Formula, Symmetry, Theory, Theoretical minimum vertical gap between the valence and conduction bands [eV]
Bi8F6Ti, "P2_1/m, no. 11", HSE06, 1.53